Computed values

Q: What does DFT-HSE06 give for the point defect N_O in monoclinic ZrO₂ (#14) (charge 0, spin 1/2, on the O site with 3 Zr at a mean 2.09 Å, about C1 symmetry, nucleus: O with 4 Zr at 2.16 to 2.27 Å, 2.99 Å from the atom with the most spin, mean of 2 alike) (remark: this charge is never the stable one)?
A: The smallest-magnitude principal value of the ¹⁷O hyperfine tensor is -2.14 MHz, the ¹⁷O A-tensor eigenvalue of intermediate magnitude is -2.19 MHz, the ¹⁷O HFC principal value Aii (greatest in magnitude) is -8.93 MHz and the core-polarisation term of the isotropic ¹⁷O HFCC is 1.60 MHz.

Q: What does ωB97X-D3(BJ) give for gaseous Ir(acac)(CO) (name: (acetylacetonato)(carbonyl)iridium)?
A: The net Hirshfeld charge on the Ir atom is 0.11 e, the Hirshfeld partial charge on the acetylacetonate (acac) group is -0.04 e and the Hirshfeld charge on the CO ligand is -0.06 e.

Q: What does rev-vdW-DF2 give for the reaction SiHOC(CH3)(CHC(CH3)(O))* → acac* + SiH* on Rh(211) (acac: acetylacetonate)?
A: The oxygen-silicon distance in the activated complex (bond being broken) is 2.19 Å, the imaginary frequency of the transition state (magnitude, rigid slab) is 144 cm^-1, the Bader charge on the adsorbate in the transition state (net) is 0.15 e and the zero-point vibrational energy correction to the forward reaction barrier is 0.03 eV.

Q: What does r2SCAN+rVV10 give for monoclinic ZrO₂, space group P21/c, with Ga on 12.5% and Ta on 12.5% of cation sites (fully relaxed Zr₂₄Ga₄Ta₄O₆₄ supercell, one special quasi-random structure) (remark: not checked against measurements)?
A: The ⟨ε∞⟩ is 4.90.

Task: estimate the scalar-relativistic CCSD(T) result for the C + Cr system (two neutral atoms in free space) (lowest state found, impact parameter b = 0, vs. Ecm) (remark: not checked against measurements).
Answer: turning-point distance for a collision energy of 1000 eV 0.3306 Å and turning-point distance for a collision energy of 3000 eV 0.2033 Å

Task: estimate the HSE06-D3(BJ)//r2SCAN+rVV10 result for the etch step (*O)3TiF + HF(g) → (*O)2TiF2···*OH (HF adding across the Ti-O back bond; Ti in place of the reacting Si atom) on (101) surface of α-cristobalite SiO₂ with a single-silanol density of 4.9 nm⁻² (in-plane cell area of 1.63 nm²) (remark: not checked against measurements).
Answer: E_ads of the reactant (negative if bound) -0.35 eV, ΔE (separated reactants → product) -0.43 eV and energy of reaction from isolated reactants to product at the most favorable site sampled -0.82 eV

Q: What does DD-r2SCAN give for the point defect S_O in baddeleyite-type HfO₂ (O site, CN = 3 (Hf), d_avg = 2.08 Å, M = 1 μB (q = +3), 0 μB (q = +2)) (remark: it has rearranged away from the named sites; one charge is never the lowest (negative U); the host also self-traps holes; such values missed their lab check)?
A: The vertical optical emission energy, defect to valence band, charge +2 before capture is 0.08 eV and the vertical photoionization energy for hole emission from charge state +3 is 2.92 eV.

Task: estimate the ωB97M-V with measured sublimation enthalpies and rev-vdW-DF2's formation energy of the solid result for the reaction Ni(iPr-dad)2(g) + 4 SiH2Cl2(g) → NiSi2(s) + 4 CH3C(CH2)NH2(g) + 2 SiCl2(g) + 2 C2H4(g) + 4 HCl(g) (iPr-dad: 1,4-diisopropyl-1,4-diazabutadiene) (remark: this method missed its lab check).
Answer: ΔHr at 298 K 5.83 eV

Q: What does HISS give for the point defect V_Al in 2H-AlN (total magnetic moment 3 μB for q = 0 and 2 μB for q = -1) (remark: such barriers missed their lab check, and real ones can be far lower)?
A: The nonradiative hole capture barrier in the Marcus approximation, charge state -1 before capture is 0.79 eV.

Task: estimate the DFT-r2SCAN result for Co-doped Σ3 (112)[1-10] symmetric tilt grain boundary of fcc Cu (replacing copper 2.5 Å from the grain-boundary plane, one solute atom for every 0.63 nm²) (remark: this method missed its lab check).
Answer: impurity segregation energy with respect to the substitutional position in bulk Cu (negative = attractive) 0.04 eV

Q: What does HSE06//r2SCAN+rVV10 give for initially bare GaN(10-10), after adsorbing 6.1 HF per nm² (0.99 nm² cell)?
A: The change in the vacuum level from the unmodified surface, with potentials aligned deep in the slab is 2.15 eV.

Task: estimate the HSE06 on r2SCAN+rVV10 geometries result for planar-constrained hexagonal h-GaN with 8.33% of the cations replaced by Y (epitaxially strained to the (0001) plane of the wurtzite phase at +1% biaxial strain, single Ga₄₄Y₄N₄₈ SQS) (remark: this method missed its lab check).
Answer: computed VBM–CBM gap (counting any defect levels) 2.91 eV

Task: estimate the LAK on r2SCAN geometries result for an O atom (neighbours Ga at 1.87 Å (which has 3 O), Ga at 2.00 Å (5 O), Ga at 2.01 Å (5 O), In at 2.42 Å (6 O); 2.38 Å from the defect) at an O vacancy holding one H (charge +1; as H on metal; the missing O was bonded to 3 Ga; nearest metals Ga at 1.7 Å, Ga at 2.0 Å, Ga at 2.2 Å, Ga at 3.5 Å and Ga at 3.5 Å) in amorphous In-Ga-Zn oxide (In:Ga:Zn = 1:3:2) (remark: such values missed their lab check; a learned potential made the glass).
Answer: ¹⁷O QCC (C_Q) 3.36 MHz and quadrupolar asymmetry 0.84

Q: What does ωB97M-V/SMD//B3LYP-D4 with no outer waters give for aqueous [VO2(C2H3O2)(OH)]⁻ (tetrahedral, singlet, ligand bound by 1 carboxyl O; ligand, in any protonation state: acetate)?
A: The HOMO energy is -10.406 eV, the LUMO energy level (E_LUMO, potentially a diffuse state) is 0.532 eV, the Gibbs energy of solvation in a continuum solvent is -272.3 kJ mol⁻¹ and the μ about the COM is 8.33 D.

Task: estimate the CCSD(T)//ωB97X-D3(BJ) result for the gas-phase reaction e + MnI → Mn⁺ + I + 2e (remark: not checked against measurements; includes a large, rough spin-orbit shift).
Answer: reaction threshold energy from thermochemistry at 0 K 9.55 eV

Task: estimate the HSE06 (relaxed in HSE06) result for interstitial H in amorphous In-Ga oxide (In:Ga = 2:1) (mean over sites) (remark: a learned potential made the glass; not checked against measurements).
Answer: Em,min for one proton hop to another O, q = +1 0.74 eV

Q: What does ωB97X-D3(BJ) give for gaseous MoBr(CO)⁻ (quintet, anion of: bromo(carbonyl)molybdenum)?
A: The net Hirshfeld charge on the Mo atom is -0.01 e, the net Hirshfeld charge on the Br atom is -0.50 e, the Hirshfeld charge on the CO ligand is -0.49 e, the Hirshfeld spin population on the Mo atom is 3.83, the Hirshfeld spin population on the Br atom is 0.09 and the Hirshfeld spin density on the CO ligand is 0.08.

Task: estimate the RPBE//r2SCAN+rVV10 result for the reaction GeH4(g) → GeH3* + H* (dissociative adsorption) at the two atoms of one dimer (bare Si and bare Si) on clean Si(001)-2×1, with one P atom in the nearest like top site that isn't bonded to the site (2.36 nm² cell) (remark: not checked against measurements).
Answer: reactant adsorption energy (negative if bound) -0.01 eV and reaction energy ΔE, separated reactants → product -1.86 eV

Task: estimate the RPBE//rev-vdW-DF2 result for dissociation of adsorbed cyclo[CH₂CH₂CH₂CH₂CH₂CH] into cyclo[CH₂CH₂CH₂CH₂CHCH]* and H* on Ir(211) (remark: not checked against measurements).
Answer: ΔEr (each adsorbed species calculated separately) -0.55 eV

Task: estimate the DFT-r2SCAN result for a free-standing 1.84 nm thick (111) film of CoSi2 (Fm-3m) (18 atomic layers, both faces Si-terminated and cut 0.77 Å above the next Co layer, with 8.2 F atoms/nm² adsorbed in an ordered layer on the top face) (remark: partly reconstructed from the ideal cut).
Answer: F height above the topmost atom of the film 1.60 Å and minimum distance between adsorbed F and its nearest Si neighbor 1.60 Å

Q: What does r2SCAN+rVV10 give for CO* on diamond(100)-2×1 with singly H-terminated dimer atoms (not dissociated, surface concentration 0.99E14 cm-2)?
A: The surface preparation energy (distortion to the adsorption geometry) is 0.00 eV, the molecular deformation energy on adsorption is 0.00 eV, the adsorbate-surface interaction energy E_int at the adsorbed geometry is -0.11 eV, the E_ads,nl (nonlocal dispersion part of the adsorption energy) is -0.09 eV, the change in zero-point vibrational energy on adsorption is 0.01 eV and the top harmonic vibrational wavenumber of the adsorbate is 2186 cm^-1.

Task: estimate the scalar-relativistic MP2 result for the Nb + Cd system (two neutral atoms in free space) (state: lowest found, energy reference: free atoms) (remark: not checked against measurements).
Answer: interaction energy at a separation of 1 Å 216.1 eV, interaction energy at a separation of 1.1 Å 139.6 eV, interaction energy at a separation of 1.2 Å 92.13 eV, interaction energy at a separation of 1.3 Å 61.58 eV, interaction energy at a separation of 1.4 Å 41.43 eV and interaction energy at a separation of 1.5 Å 28.02 eV

Q: What does r2SCAN+rVV10 give for the reaction MoO2Br2 → MoO2Br* + Br* on amorphous Al2O3 with 7.2 OH per nm² (1.11 nm² cell) (remark: this method missed its lab check on barriers; includes a surface proton's move; one patch of a glass that a learned potential made; other bonds change too; the slab has a lower form)?
A: The activation barrier from the adsorbed state is 1.26 eV.

Task: estimate the scalar-relativistic r2SCAN result for the Cr + Pb system (two neutral atoms in free space) (interaction energy as a fraction of the bare internuclear repulsion, lowest state identified) (remark: not checked against measurements).
Answer: ratio of the interatomic potential to the unscreened nuclear Coulomb repulsion at 0.3 Å 0.115, ratio of the interatomic potential to the unscreened nuclear Coulomb repulsion at 0.35 Å 0.0891, ratio of the interatomic potential to the unscreened nuclear Coulomb repulsion at 0.4 Å 0.0695, ratio of the interatomic potential to the unscreened nuclear Coulomb repulsion at 0.45 Å 0.0553, ratio of the interatomic potential to the unscreened nuclear Coulomb repulsion at 0.5 Å 0.0447 and ratio of the interatomic potential to the unscreened nuclear Coulomb repulsion at 0.6 Å 0.0294